Computed values

phosphosilicate glass (PSG) with P:Si = 1:8 (Si32P4O74 model), reaction P=O + H2 → P(H)-OH of one molecule with one P=O bond, r(P=O) = 1.45 Å, one bond chosen for a low product energy, attacked PO_4, double-bonded OP_1; PBE0-D3(BJ) on r2SCAN+rVV10 geometries (remark: not checked against measurements; the glass is a bond-switching model); initial-state energy (molecule next to the bond) referenced to the free gas and the bare glass -0.11 eV